{"formula": "La₂OSe₂", "sg": "Cmc2₁", "case": "(110) surface, 4.0 Å thick layer", "xc": "PBEsol+D3(BJ)", "electron affinity [eV]": 2.3}
{"formula": "Y₂CBr₂", "sg": "R3̄m", "case": "two-dimensional (2D) nanosheet, layer count 1", "xc": "TASK", "electron affinity [eV]": 4.2}
{"formula": "NaO", "sg": "Immm", "case": "(010) surface, 9.7 Å film", "xc": "r2SCAN+rVV10", "electron affinity [eV]": 2.0}
{"formula": "cotunnite HfO2", "sg": "Pnma", "case": "(010) surface, 4.9 Å film", "xc": "hybrid DFT (HSE06)", "electron affinity [eV]": 2.3, "measured": "HfO2 (phase not stated): electron affinity 2.5 eV"}
{"formula": "CoTeMoO₆", "sg": "P2₁2₁2", "case": "two-dimensional (2D) nanosheet, layer count 1", "xc": "DFT (r2SCAN)", "remark": "not the ground state", "electron affinity [eV]": 4.8}
{"formula": "SrTeO₄ (strontium tellurate)", "sg": "P2/c", "case": "(001) surface, 10.6 Å thick layer", "xc": "TPSS", "electron affinity [eV]": 3.7}
{"formula": "Ba2SrCl6", "sg": "Immm", "case": "(100) surface, 10.1 Å film", "xc": "HISS", "electron affinity [eV]": 1.1}
{"formula": "HfZrS₂Te₂", "sg": "Cm", "case": "two-dimensional (2D) nanosheet, layer count 2", "xc": "HSE06+D3(BJ)", "electron affinity [eV]": 4.9}
{"formula": "Sc₂InAlN₄", "sg": "P4mm", "case": "(110) surface, 11.1 Å thick layer", "xc": "r2SCAN+D3(BJ)", "electron affinity [eV]": 2.9}
{"formula": "RaGa₂Br₆", "sg": "R3", "case": "two-dimensional (2D) nanosheet, layer count 2", "xc": "rev-vdW-DF2", "remark": "doubtful", "electron affinity [eV]": 3.7}
{"formula": "NaNpCO₅", "sg": "Pmn2₁", "case": "(100) surface, 4.9 Å thick layer", "xc": "hybrid DFT (HSE06)", "electron affinity [eV]": 2.0}
{"formula": "Cd₂HgS₂Te", "sg": "Imm2", "case": "(010) surface, 12.9 Å thick layer", "xc": "optB86b-vdW", "electron affinity [eV]": 4.7}